Compound & Space group & Theory & Result & measured \\
\hline
Ra2ZnF6 & Fm-3m & HSE06, of the electrons alone, at long wavelengths & birefringence 0.000; refractive index 1.560 & - \\
BaO$_{3}$Th & #74 & r²SCAN, of the electrons alone & birefringence 0.029; refractive index 2.002 & - \\
O$_{6}$RbTaW & #74 & r²SCAN, of the electrons alone, at long wavelengths & birefringence 0.059; refractive index 2.163 & - \\
beta-Li$_{2}$O$_{3}$Ti & - & HSE06, of the electrons alone, at long wavelengths & birefringence 0.271; refractive index 2.015 & - \\
MoO3-II & P21/m & r²SCAN, of the electrons alone, at long wavelengths & birefringence 0.383; refractive index 2.252 & MoO3 (Pnma): refractive index = 2.3 \\
AsF$_{4}$Tl & #11 & HSE06, of the electrons alone, at long wavelengths & birefringence 0.080; refractive index 1.514 & - \\
AgCsHfS$_{3}$ & #63 & r²SCAN, of the electrons alone, at long wavelengths & birefringence 0.623; refractive index 2.498 & - \\
NbRbS$_{2}$ & #194 & r²SCAN, of the electrons alone, at long wavelengths & birefringence 1.184 & - \\
Cl$_{3}$NaSn & #62 & r²SCAN, of the electrons alone, at long wavelengths & birefringence 0.030; refractive index 1.899 & - \\
ThNF & R-3m & HSE06, of the electrons alone, at long wavelengths & birefringence 0.247; refractive index 2.149 & - \\
AsBeP & #4 & HSE06, of the electrons alone, at long wavelengths & birefringence 0.230; refractive index 2.850 & - \\
BeC$_{2}$N$_{2}$Se$_{2}$ & #43 & r²SCAN, of the electrons alone, at long wavelengths & birefringence 0.363; refractive index 1.734 & - \\